Calculated properties

- bismuth tellurium bromide (BiTeBr) (P3m1): optB86b-vdW V/N 34.9 Å³/atom
- nickel(III) fluoride (NiF3) (R-3): r2SCAN+U fit to orders, Monte Carlo Curie temperature T_C by total-energy mapping 83 K
- cupric metaphosphate (CuP2O6) (C2/c): DFT-PBEsol (remark: the magnetic order is undecided) largest atomic magnetic moment 0.67 Bohr magnetons, magnetisation μ_0M 0.10 T, energy advantage of parallel spin alignment over the best alternative arrangement 1 meV per magnetic atom
- HOsP3Si3 (Cmc21): hybrid DFT (HSE06) calculated E_gap 2.35 eV